{"formula": "RuIr4Co3", "sg": "P4/mmm", "xc": "r²SCAN-L", "calculated E_gap [eV]": 0.00}
{"formula": "trigonal NaKGe₂As₂ (11-20)", "sg": "P3m1", "case": "thickness t = 7.6 Å", "xc": "DFT-r2SCAN", "calculated E_gap [eV]": 0.55}
{"formula": "tetragonal MoWTa", "sg": "I4mm", "xc": "DFT (LDA)", "calculated E_gap [eV]": 0.00}
{"formula": "B1 indium monoselenide (001)", "case": "thickness t = 8.7 Å", "experimental value": "bulk InSe (γ, R3m): band gap 1.26 eV (single crystal, 300 K, direct)", "xc": "DFT-PBEsol", "calculated E_gap [eV]": 0.00}
{"formula": "orthorhombic Ga₂In₃AsSb₄ (100)", "sg": "Imm2", "case": "thickness t = 6.7 Å", "xc": "DFT-HSE06", "calculated E_gap [eV]": 0.54}
{"formula": "monoclinic MoWS₂Te₂", "sg": "P2/m", "case": "atomically thin sheet, 2L", "xc": "HSE06+D3", "calculated E_gap [eV]": 1.49}
{"formula": "tetragonal Au₂Yb", "sg": "I4/mmm", "xc": "r²SCAN+D4", "remark": "4f levels left out", "calculated E_gap [eV]": 0.00}
{"formula": "tetragonal Mg₂BaAs₂ (100)", "sg": "I4/mmm", "case": "thickness t = 4.3 Å", "xc": "HISS+SOC", "calculated E_gap [eV]": 1.93}